crystal & symmetry & case & theory & remark & result \\
\hline
trigonal Mg$_{3}$CdZn$_{4}$S$_{8}$ & P3m1, No. 156 & Ag$_{Mg}$ center (site 1 of 3), on 1 of 9 sublattice sites & r2SCAN meta-GGA & - & ΔE$_{sub}$ 4.15 eV \\
MgCd3HgTe5 & Cm & (010) surface, 4.6 Å film & GGA-PBEsol & - & surface energy per unit area 0.23 J/m2 \\
monoclinic Mn$_{6}$Co$_{6}$WGe$_{5}$ & Cm, No. 8 & two solute atoms near each other & AM05 & - & electronic DOS in a window of about ±0.4 eV centered on the Fermi energy 0.908 states/eV per atom; spin polarisation in the vicinity of the Fermi level -8.99 %; total spin magnetic moment of the cell 26.42 μ_B; max. atomic spin moment m$_{s}$ 2.641 μ_B \\
tetragonal Ta$_{3}$Nb$_{4}$Rh(110) surface & P4/mmm, No. 123 & thickness t = 6.9 Å & PET-OMat-S (machine-learned potential) & - & surface energy per unit area 2.14 J/m2 \\
monoclinic Ba$_{8}$Au$_{2}$AgP & P2/m, No. 10 & V$_{Au}^{×}$ center, relative to the pure elements, supercell of 24 atoms & r2SCAN meta-GGA & doubtful: it includes the strain energy of another functional's geometry & formation enthalpy 1.74 eV \\
cubic Ca$_{2}$NF(001) surface & Fd$\bar{3}$m, No. 227 & thickness t = 7.4 Å & PBEsol+D3(BJ) & - & VBM depth below vacuum 2.32 eV \\
triclinic Pt$_{5}$S$_{4}$Se$_{3}$Te$_{3}$ & P1, No. 1 & - & HSE06+D3(BJ) & - & electronic DOS in a window of about ±0.4 eV centered on the Fermi energy 0.168 states/eV per atom \\
trigonal Fe$_{2}$Co$_{2}$PtNi & P$\bar{3}$m1, No. 164 & - & r2SCAN meta-GGA & - & total magnetic moment per atom 1.80 Bohr magnetons per atom \\